polar o-ZrO<sub>2</sub> with 6.25% of the cations replaced by Gd and 1.56% of the O sites left vacant as compensation, coherent with the (001) plane of the polar phase at -3% biaxial strain, in its own most stable orientation, one SQS supercell (Zr<sub>30</sub>Gd<sub>2</sub>O<sub>63</sub>) / r2SCAN+rVV10 / cell volume normalized per cation site 33.77 Å3 / half the trace of the in-plane stress tensor (tensile positive) -5.8 GPa
polar o-Hf<sub>0.5</sub>Zr<sub>0.5</sub>O<sub>2</sub> with 3.12% of the cations replaced by Ba and 1.56% of the O sites left vacant as compensation, film orientation (001), +3% biaxial strain, Zr<sub>16</sub>Hf<sub>15</sub>BaO<sub>63</sub> simulation cell, one quasi-random structure / r2SCAN+rVV10 / cell volume normalized per cation site 35.35 Å3 / d<sub>polar</sub>, anion average, referenced to fluorite sites 0.237 Å / half the trace of the in-plane stress tensor (tensile positive) 10.2 GPa
ZrO<sub>2</sub> in the tetragonal P42/nmc structure with Mg replacing 6.25% of the cations, charge-balanced by vacancies on 3.12% of the O sites, coherent with the (001) plane of the polar phase at 0% biaxial strain, in its own most stable orientation, one SQS supercell (Zr<sub>30</sub>Mg<sub>2</sub>O<sub>62</sub>) / r2SCAN+rVV10 (remark: the tetragonal cell is distorted, and is tetragonal only on average) / cell volume normalized per cation site 33.66 Å3 / half the trace of the in-plane stress tensor (tensile positive) 1.7 GPa
wurtzite AlN containing 8.33 at.% scandium relative to total cations, film orientation (0001), biaxial strain +2%, one Al<sub>44</sub>Sc<sub>4</sub>N<sub>48</sub> SQS, switching path: uniform, via layered hexagonal / r2SCAN+rVV10 / volume per cation at the transition state 19.21 Å3 / transition-state c/a ratio 1.348 / calculated band-gap energy (at the transition state) 3.02 eV
Ce-doped polar orthorhombic HfO<sub>2</sub> (Pca2₁) with Ce on 6.25% of cation sites, film orientation (111), -1% biaxial strain, Hf<sub>30</sub>Ce<sub>2</sub>O<sub>64</sub> simulation cell, one quasi-random structure / r2SCAN+rVV10 / cell volume normalized per cation site 33.25 Å3 / d<sub>polar</sub>, anion average, referenced to fluorite sites 0.284 Å / half the trace of the in-plane stress tensor (tensile positive) -3.8 GPa
wurtzite-type AlN with calcium substituted on 4.17% and zirconium on 4.17% of the cation sites, relaxed lattice parameters and positions (zero stress), one Al<sub>44</sub>Ca<sub>2</sub>Zr<sub>2</sub>N<sub>48</sub> SQS, no configurational averaging / r2SCAN+rVV10 / cell volume normalized per cation site 21.59 Å3 / c/a lattice parameter ratio 1.587 / average internal parameter u 0.3842
wurtzite GaN containing 2.08 at.% boron relative to total cations, stress-free, one Ga<sub>47</sub>BN<sub>48</sub> SQS, most favourable unconstrained ferroelectric reversal path identified in a cell of 48 f.u. / r2SCAN+rVV10 / volume per cation at the transition state 22.90 Å3 / transition-state c/a ratio 1.649 / calculated band-gap energy (at the transition state) 2.26 eV
polar o-HfO<sub>2</sub> with 6.25% of the cations replaced by Al and 1.56% of the O sites left vacant as compensation, film orientation (001), -1% biaxial strain, Hf<sub>30</sub>Al<sub>2</sub>O<sub>63</sub> simulation cell, one quasi-random structure / r2SCAN+rVV10 / cell volume normalized per cation site 32.38 Å3 / d<sub>polar</sub>, anion average, referenced to fluorite sites 0.253 Å / half the trace of the in-plane stress tensor (tensile positive) -4.5 GPa
wurtzite AlN containing 50 at.% scandium relative to total cations, no applied stress, one quasirandom Al<sub>24</sub>Sc<sub>24</sub>N<sub>48</sub> supercell, single-domain homogeneous reversal by way of the h-BN-type structure / r2SCAN+rVV10 / volume per cation at the transition state 23.19 Å3 / transition-state c/a ratio 1.281 / calculated band-gap energy (at the transition state) 1.63 eV
polar orthorhombic (Pca21) ZrO2 with Nb on 3.12% of the cation sites and N on 1.56% of the anion sites, stress-free, one quasi-random Zr31NbO63N cell / r2SCAN+rVV10 / cell volume normalized per cation site 33.85 Å3 / d<sub>polar</sub>, anion average, referenced to fluorite sites 0.286 Å
antipolar Pbca phase of Hf<sub>0.5</sub>Zr<sub>0.5</sub>O<sub>2</sub> with Gd substituted on 6.25% of the cation sites and 1.56% of the O sites vacant for charge compensation, coherent with the (111) plane of the polar phase at +3% biaxial strain, in its own most stable orientation, one SQS supercell (Hf<sub>15</sub>Zr<sub>15</sub>Gd<sub>2</sub>O<sub>63</sub>) / r2SCAN+rVV10 / cell volume normalized per cation site 34.86 Å3 / half the trace of the in-plane stress tensor (tensile positive) 8.8 GPa
polar orthorhombic ZrO<sub>2</sub> (space group Pca2₁), in-plane cell vectors of the polar phase's (111) plane scaled by -3% biaxial strain, own orientation of lowest energy / r2SCAN+rVV10 / cell volume normalized per cation site 32.72 Å3 / half the trace of the in-plane stress tensor (tensile positive) -13.2 GPa
rock salt AlN with B on 12.5% of the cation sites, stress-free, one quasi-random Al42B6N48 cell / r2SCAN+rVV10 / cell volume normalized per cation site 16.54 Å3
tetragonal (P42/nmc) Hf0.5Zr0.5O2 with Ti on 12.5% of the cation sites, clamped to the polar phase's (001) plane at +2% biaxial strain, in its own lowest orientation, one quasi-random Hf14Zr14Ti4O64 cell / r2SCAN+rVV10 (remark: the tetragonal cell is distorted, and is tetragonal only on average) / cell volume normalized per cation site 34.02 Å3 / half the trace of the in-plane stress tensor (tensile positive) 3.2 GPa
6.25 cat% Y-doped polar orthorhombic HfO<sub>2</sub> (Pca21) with charge-compensating vacancies on 1.56% of the oxygen sites and dopants sequentially filling neighboring cation layers perpendicular to the c axis, fully relaxed Hf<sub>30</sub>Y<sub>2</sub>O<sub>63</sub> supercell / r2SCAN+rVV10 / cell volume normalized per cation site 33.44 Å3 / d<sub>polar</sub>, anion average, referenced to fluorite sites 0.279 Å
antipolar Pbca phase of ZrO<sub>2</sub> with Dy substituted on 6.25% of the cation sites and 1.56% of the O sites vacant for charge compensation, relaxed lattice parameters and positions (zero stress), one Zr<sub>30</sub>Dy<sub>2</sub>O<sub>63</sub> SQS, no configurational averaging / r2SCAN+rVV10 / cell volume normalized per cation site 34.04 Å3